| compound | symmetry | case | functional | remark | result |
|---|---|---|---|---|---|
| orthorhombic ordered PtGe0.5Sn0.5 | Pmmn | (100) facet, 7.9-Å-thick slab | DFT-PBEsol | - | work function 4.7 eV |
| orthorhombic In3AlAsSb3 | Amm2 | Zn_Al defect, 1 out of 4 | PET-OMat-S (machine-learned potential) | - | substitution energy 0.4 eV |
| trigonal FeNi2 | P-3m1 | - | DFT-PBEsol | - | density of states within about 0.4 eV of the Fermi level 1.108 states/eV per atom; spin polarisation near the Fermi level -39.20 %; largest spin moment on one atom 2.481 μB |
| tetragonal Cs2NaAuF6 | I4/mmm | S_F defect (6-fold site), 1 out of 18 | WC | - | calculated widest gap near the Fermi level 2.234 eV; calculated gap between filled and empty levels 0.085 eV |
| monoclinic Sr3Al2P4 | C2/c | Ti_Al defect, 25% Ti doping | DD-r²SCANH | doubtful | calculated widest gap near the Fermi level 1.128 eV |
| rhombohedral ordered InP0.25As0.75 | R-3m | - | DFT-HSE06 | doubtful: it includes the strain energy of another functional's geometry | formation energy -0.1 eV per atom |
| rhombohedral Sc2BiSe | R-3m | In_Sc defect, 1 out of 14 | DFT-r2SCAN | - | substitution energy 2.4 eV |
| triclinic Ca3MgNb2N6 | P1 | - | optB88-vdW | - | electron effective mass 0.92 electron masses |
| tetragonal Ti2MoAu | P4/mmm | (110) facet, 4.5-Å-thick slab | HSEsol | - | work function 4.3 eV |
| monoclinic H2ZnSO5 | C2/c | neutral Zn_S defect, supercell size: 36 atoms, reference: pure elements | optB88-vdW | doubtful: it includes the strain energy of another functional's geometry | formation energy 7.7 eV |
| orthorhombic Pt5Cu2Ga | Pbam | (100) facet, 10.7-Å-thick slab | DFT-HSE06 | doubtful: it includes the strain energy of another functional's geometry | surface energy 1.9 J/m² |
| Mg2Ni3In3 | P63/mcm | Cd substituting for In, 1 in 12 | DFT-r2SCAN | - | substitution energy 0.5 eV |
| tetragonal PtNi2 | I41/amd | (001) facet, 16.5-Å-thick slab | PET-OMat-S (machine-learned potential) | - | surface energy 2.0 J/m² |
| tetragonal Sc2Ti2Sn2O | I4/mmm | neutral N_i defect, supercell size: 35 atoms, reference: pure elements | MACE-MPA-0 (machine-learned potential) | - | formation energy -1.6 eV |
| orthorhombic MoRuAl4 | Cmmm | (010) facet, 16.9-Å-thick slab | vdW-DF-cx | - | density of states within about 0.2 eV of the Fermi level 0.632 states/eV per atom |
| monoclinic Cu2HgBr3I | Cm | - | DFT-r2SCAN | - | lattice constant a 8.122 Å; lattice constant b 8.188 Å; lattice constant c 7.214 Å |
| tetragonal Ag3SiTe4 | I-42m | - | DFT-r2SCAN | - | density of states within about 0.4 eV of the Fermi level 0.495 states/eV per atom |
| orthorhombic In4Al3N7 | Imm2 | - | DFT-HSE06 | - | calculated band gap 1.8 eV |
| SrCaZr2O6 | Pmn21 | - | MS0 | - | median energy of the optical transitions 8.894 eV |
| InGa7Se4S4 | Pm | As substituting for Se (site 3 of 4), 1 in 8 | r²SCAN+D3(BJ) | - | lattice constant a 6.452 Å; lattice constant b 3.725 Å; lattice constant c 15.57 Å; mean distance from the doped site to its 3 nearest neighbours 2.394 Å; change in volume per atom -1.248 % |
| orthorhombic WCo5Pt6 | Cmmm | (010) facet, 17.0-Å-thick slab | DFT-r2SCAN | - | mean distance to the nearest neighbour 2.647 Å; distance between the film's outermost nuclei 15.27 Å; shortest distance between two atoms 2.621 Å |
| hexagonal ZrAuCu | P-6m2 | (11-20) facet, 13.4-Å-thick slab | DFT (LDA) | - | work function 4.6 eV |
| trigonal Mg2SiO4 | P-3m1 | Zr_Mg defect (site 1 of 2), 1 out of 8 | DFT-r2SCAN | - | lattice constant a 6.083 Å; lattice constant c 4.745 Å; mean distance from the doped site to its 6 nearest neighbours 2.298 Å; change in volume per atom 4.770 % |
| tetragonal MnFe2Ni3 | P4/mmm | - | DFT-PBEsol | - | formation energy 0.0 eV per atom |